Computed values

DD-r2SCAN gives Ta on Cd's site in zinc-blende CdTe [F-43m] (net spin 0 μB at charge +3 and 1 μB at charge +2) a transition level ε(3+/2+) measured from the VBM of 0.28 eV and a transition level ε(3+/2+) measured down from the CBM of 1.52 eV.

HSE06 gives a Ge_Hf center in HfZrO4 [Pc] (net spin 0 μB at charge 0 and 1 μB at charge -1) (remark: one charge is never the lowest (negative U); from an extrapolated curve; such values missed their lab check) a ΔE_rel at q = -1, initial geometry q = 0 of 1.82 eV.

HSE06 gives Si on Al's site next to Zr on Al's site in α-Al2O3 [R-3c] (charge +1, spin 1/2, about C1 symmetry, nucleus: Al with 6 O at 1.84 to 1.98 Å, 3.66 Å from the atom with the most spin) (remark: this charge is never the stable one; the isotropic part lacks core polarization) a ²⁷Al principal hyperfine constant Aii (smallest in magnitude) of 9.96 MHz, a ²⁷Al principal hyperfine constant Aii (middle in magnitude) of 10.1 MHz and a ²⁷Al principal hyperfine constant Aii (largest in magnitude) of 12.3 MHz.

HSE06 predicts that the Sn_C–V_C center in cubic diamond (C) (in its lowest form at each charge) has a P_min (q = -1, EF at VBM), lowest principal value of the elastic dipole tensor Pij (P > 0 for expansion) of 2.0 eV, an intermediate principal component of the defect elastic dipole in charge state -1, Fermi energy at the valence-band maximum, positive for a defect that expands the host of 42.8 eV and a highest principal component of the elastic dipole tensor, P_max (charge state -1, Fermi level at the valence band maximum, positive for expansion of the host) of 49.6 eV.

r2SCAN+rVV10//rev-vdW-DF2 predicts that H elimination from adsorbed CHOH to adsorbed HCO on Si-terminated ZrSi2(021) (lattice axes c < a < b) (remark: the same calculation in rev-vdW-DF2 missed its lab check) has a transition-state energy relative to the adsorbed reactant of 0.61 eV.

HSE06 predicts that the Y_Zr–H_i center in monoclinic ZrO2 [P21/c] (charge +1, spin 1/2, about C1 symmetry, nucleus: O with 3 Zr at 2.14 to 2.17 Å and 1 O at 2.31 Å, 2.31 Å from the atom with the most spin) (remark: a lower, rearranged state exists) has an oxygen-17 hyperfine interaction tensor eigenvalue closest to zero of 10.5 MHz, an intermediate-magnitude principal value of the ¹⁷O hyperfine tensor of 11.5 MHz, a principal component of A(¹⁷O) with the largest absolute value of -196 MHz and a core contribution to the ¹⁷O Fermi contact term of 59.4 MHz.

PBE0-D4//rev-vdW-DF2 gives the sublimation 1/2 Ce2(OtBu)8(s) → CeC16H36O4(g) (molecular crystal, space group P21/c, 2 formula units per primitive cell) (remark: the same calculation in rev-vdW-DF2 missed its lab check on differences between like compounds) a sublimation energy excluding zero-point and thermal contributions of 138.4 kJ/mol and a subl. enthalpy (298 K) of 132.4 kJ/mol.

PBEsol gives Au at the Σ7 (321)[-111] symmetric tilt grain boundary in bcc Mo (one solute atom per 0.93 nm²) (remark: the same calculation in r2SCAN missed its lab check) a minimum segregation energy over all sites, relative to a substitutional site in bulk Mo (negative if bound) of -0.98 eV.

HSE06 gives C on N's site next to Zn on Al's site in wurtzite AlN [P63mc] (charge -1, spin 1/2, about C3v symmetry, nucleus: C with 3 Al at 1.91 Å and 1 Zn at 2.12 Å, part of the defect and with the most spin) a smallest-magnitude principal value of the ¹³C hyperfine tensor of -28.8 MHz, a principal ¹³C hyperfine coupling constant of intermediate magnitude of -28.8 MHz, a ¹³C hyperfine principal value Azz (largest in magnitude) of 128 MHz and a core spin-polarisation contribution to the ¹³C Fermi contact term of -58.6 MHz.

HSE06 predicts that a Ca_Sn center in rutile SnO2 [P42/mnm] (charge -1, spin 1/2, about Cs symmetry, nucleus: Sn with 6 O at 1.99 to 2.08 Å, 4.77 Å from the atom with the most spin) (remark: the isotropic part lacks core polarization) has a smallest-magnitude ¹¹⁹Sn A-tensor principal component of 12.4 MHz, an intermediate-magnitude principal value of the ¹¹⁹Sn hyperfine tensor of 12.5 MHz and a tin-119 hyperfine tensor eigenvalue with the largest absolute value of 13.2 MHz.

rev-vdW-DF2 predicts that the band of the wag of H bonded to Ru and Si (the higher in wavenumber of 2 such; one mode per cell) at the reacting site before the step Cl* + SiH3* → SiH3Cl (earlier: SiH3Cl dissociates at its bond to Cl) on clean Ru(0001) surface (1.0 nm² cell) (remark: such values missed their lab check in r2SCAN+rVV10) has a ν̃_harm of 427 cm-1.

dielectric-dependent r2SCAN hybrid on r2SCAN geometries gives As_Al at the As core of the perfect 60° dislocation in cubic AlAs [F-43m] (Burgers vector 1/2⟨110⟩, line along ⟨110⟩, glide plane (111), core structure: glide set, with a 5/7 ring and a single period, one defect per 16.1 Å of line) (remark: the same calculation in r2SCAN missed its lab check in Si; includes the potential of a charged line, which depends on the cell) a segregation energy from the bulk (charge state +1) to the dislocation core (charge state +2), Fermi level at mid-gap, sign chosen so that positive means attraction of 0.73 eV.

r2SCAN+rVV10 gives the etch step (*N)2(*NH)GaBr → the surface without it + GaBr(g) (GaBr leaving; once the site has reacted with 1 HBr) on bare (10-10)-oriented GaN substrate (0.99 nm² cell) (remark: not checked against measurements) a reaction energy to separated products of 6.65 eV and an E_des of the gaseous product of 3.17 eV.

RPBE gives interstitial C at the Si-terminated CoSi2(111)/Si-terminated 3C-SiC(111) coincidence interface (one solute atom per 1.10 nm², matched at 9:13 surface cells, rotated by 13.9°, SiC strained by 1.5% and 1.5%) (remark: the same calculation in r2SCAN missed its lab check; an idealized interface, with no sites tried inside the SiC; it's nearly two separate defects in one place; on the faces it's nearly two separate defects) a Rice-Wang embrittlement energy per solute atom, signed negative for embrittlers and positive for cohesion enhancers, solute ending up on the CoSi2 fracture surface of 0.77 eV.

r2SCAN+rVV10 predicts that the reaction In(CH3)3(g) → In(CH3)2* + CH3* (dissociative adsorption) at two bonded surface atoms (bare Ge and bare Ge) on Ge(110) surface with all other surface sites capped by H (1.36 nm² cell) (remark: not checked against measurements) has a precursor-state adsorption energy before reaction (negative = bound) of -0.73 eV and a reaction energy from separated reactants to product of -2.53 eV.

r2SCAN+rVV10//rev-vdW-DF2 gives the elementary step Hf(NH3)Br2* → Hf(NH3)Br* + Br* at the Hf/N-terminated (100) surface of HfN (remark: the same calculation in rev-vdW-DF2 missed its lab check) a transition-state energy relative to the adsorbed reactant of 0.71 eV.